Computed values

formula & symmetry & case & theory & remark & result \\
\hline
Ca$_3$MnN$_3$ & P6$_3$/m, hexagonal & compare: structure & RPBE & - & V$_0$ (RPBE) 16.67 Å3/atom; E$_{form}$ (GGA-RPBE) -0.718 eV/atom; largest magnetic moment on any atom in GGA-RPBE 1.44 μB \\
KSc$_2$Sb$_2$ & I4/mmm, tetragonal & face: (0 0 1) & a learned potential, on slabs that it relaxed and DFT didn't & - & mean surface energy γ of the equilibrium morphology (slabs relaxed by ML force field, not by DFT) 0.50 J m⁻²; relative area of the predominant {hkl} family on the equilibrium crystal shape (ECS), from MLIP-optimized slabs without DFT reoptimization 51 %; equilibrium morphology flatness from MLFF-optimised slabs without DFT re-optimisation 2.76; equilibrium morphology elongation (slabs optimised with an ML potential, not with DFT) 1; sphericity Ψ of the Wulff construction from slabs optimized with a machine-learned interatomic potential and not with DFT 0.78; proportion of the equilibrium habit covered by {001} faces, based on MLP-relaxed slabs without DFT re-relaxation 36 % \\
MnFe$_3$Pt$_5$ & Cm, monoclinic & - & DFT (r2SCAN) & - & bulk modulus B$_0$ 207 GPa \\
Nb3Te2Br4 & P-1 & (011) surface & r²SCAN+D4 & - & γ$_{surf}$ 0.2 J m⁻² \\
V2(BF4)F6 & P1 & - & r²SCAN+U+rVV10 & - & atomic volume 13 Å3/atom \\
VPo$_2$ & C2/m, monoclinic & - & r²SCAN+rVV10 & - & volumetric mass density 9.12 g cm⁻³; ΔE vs. competing phases 72 meV per atom; atomization energy per atom 3.46 eV/atom; electronic density of states at the Fermi level N(E$_F$) 0.52 per eV per atom \\
3R-NbSe$_2$ & R3m, rhombohedral & - & r²SCAN+rVV10 & the magnetic order is undecided & largest atomic magnetic moment 0.54 μB; magnetization 0.15 T; modulus of the electron spin polarization P(E$_F$) 70 %; energy advantage of parallel spin alignment over the best alternative arrangement 1 meV per magnetic atom \\
TiMo$_2$Sn & P4/nmm, tetragonal & - & DFT (r2SCAN) & - & atomic volume 19 Å3/atom \\